crystal, symmetry, case, method, result
tetragonal PtS, "P4_2/mmc, #131", "ε_biax = +2% in the (001) plane, all other strains zero", SevenNet-0 (machine-learned potential), "energy relative to the unstrained cell 9.834 meV/atom; mean in-plane stress, positive in tension 3.989 GPa"
orthorhombic Ce2CoAgIn, "Pmc2_1, #26", "biaxial ε_∥ = +1%, (100) plane", MACE-MPA-0 (machine-learned potential), "energy relative to the unstrained cell 1.088 meV/atom; mean in-plane stress, positive in tension 0.760 GPa"
monoclinic TaNbC2, "C2/m, #12", "ε_[001] = -0.8%, uniaxial", PET-OMat-S (machine-learned potential), "energy relative to the unstrained cell 0.831 meV/atom; uniaxial stress, positive in tension -2.992 GPa"
Ru3Pt, P-6m2, -0.5% biaxial strain in the (0001) plane, PET-MAD-S 1.6 (machine-learned potential), "energy relative to the unstrained cell 1.148 meV/atom; mean in-plane stress, positive in tension -2.681 GPa"